Computed values

MgSnSe₃ (R-3) by HSE06 -> calculated smallest direct gap 1.087 eV
Ga₂SbN₂As (P3m1) by SOGGA -> volume 16.9 Å³/atom
SrMoF₆ (P312), +1.6% biaxial strain parallel to (11-20) by PET-OMat-S (machine-learned potential) -> volume 18.0 Å³/atom
P3S3O2 (I4/mmm) by rVV10 (remark: doubtful: differences from other cells or methods may come from unequal k-meshes, smearings or other settings; without LO-TO splitting) -> highest zone-center phonon 534 cm-1
PtB (platinum monoboride) (Cmcm) by HISS -> lowest optical phonon at the zone centre (negative if imaginary) 57.55 cm⁻¹
RbLi₂CuSe₂ (I4mm) by PBEsol -> formation energy -0.91 eV/atom
TlTaF6 (R-3m) by r2SCAN (remark: without LO-TO splitting) -> highest zone-center phonon 687 cm-1
In2Ga2S3Se (Cm), +3% biaxial strain in the (100) plane, other dimensions held by rVV10 -> lowest optical phonon at the zone centre (negative if imaginary) 50.16 cm⁻¹
AgInRuH₆ (P312) by SevenNet-0+D3(BJ) (machine-learned potential) -> volume 10.0 Å³/atom
CsLiZnO2 (I-4m2) by r2SCAN -> calculated smallest direct gap 3.156 eV
Ti₃InN₂ (P6₃/mmc) by HSE06 -> density of states within about 0.4 eV of the Fermi level 0.417 states/eV per atom
Sc₄HfCd (P4/mmm) by PET-OMat-S (machine-learned potential) -> shear modulus (Hill average) 23.03 GPa, Young's modulus (Hill average) 61.51 GPa, elastic constant C11 96.40 GPa, elastic constant C12 27.55 GPa, elastic constant C13 60.35 GPa, elastic constant C33 76.72 GPa
Al₇N₂P₄As (R3m), cell parameters taken from Ga₇N₂P₄As by HSE06 -> calculated smallest direct gap 0.516 eV
ordered Ta₂.₅Nb₀.₅Ru (I4/mmm) by HISS -> longitudinal speed of sound in a polycrystal 5.279 km/s, transverse speed of sound in a polycrystal 2.860 km/s, elastic Debye temperature 371.9 K
VSn₃S₅Se₃ (Pm) by r²SCAN+rVV10 -> density of states within about 0.4 eV of the Fermi level 0.201 states/eV per atom, spin polarisation near the Fermi level 72.78 %, largest spin moment on one atom 1.219 μB
YNi₂Si₂ (I4/mmm) by HISS -> density of states within about 0.2 eV of the Fermi level 0.379 states/eV per atom
MnSiO₃ (manganese metasilicate) (Pmma) by B1WC (remark: not the ground state) -> largest spin moment on one atom 4.524 μB
MgZnCd₂Te₄ (Amm2) by HSE06 (remark: doubtful: it includes the strain energy of another functional's geometry) -> energy of mixing from MgZn3Te4 and MgCd3Te4 in the Amm2 structure 4.818 meV/atom
BaSnO₃ (barium stannate) (R-3) by r2SCAN -> lowest optical phonon at the zone centre (negative if imaginary) 102.3 cm⁻¹, mean electronic relative permittivity 3.752, long-wavelength refractive index (mean over directions) 1.937, birefringence (extraordinary less ordinary index) -0.065 [measured: BaSnO3 (Pm-3m): refractive index = 1.92 (single crystal, at 1800 nm, melt-grown); BaSnO3 (cubic perovskite, Pm-3m): electronic permittivity = 3.3 (single crystal)]
TiSe₂ (titanium diselenide) (P6₃mc), +1.6% biaxial strain parallel to (0001) by r²SCAN+D3(BJ) (remark: without LO-TO splitting) -> highest zone-center phonon 307 cm-1
YSc₅Al₄ (P4/mmm) by PET-OMat-S (machine-learned potential) -> lowest optical phonon at the zone centre (negative if imaginary) 79.26 cm⁻¹
MgCd₂Be₂Te₅ (I-4m2), applied [001]–[110] shear of +2.25% by PET-OMat-S (machine-learned potential) -> energy relative to the unstrained cell 1.024 meV/atom, shear stress 0.486 GPa
F (fluorine) (Fmmm), at 3 GPa by r²SCAN+D3(BJ) (remark: without LO-TO splitting) -> highest zone-center phonon 1031 cm-1
In₂Al₂PBi₃ (P3m1) by SOGGA -> shear modulus (Hill average) 18.54 GPa, Young's modulus (Hill average) 49.00 GPa, elastic constant C11 70.92 GPa, elastic constant C12 36.24 GPa, elastic constant C13 26.73 GPa, elastic constant C33 90.81 GPa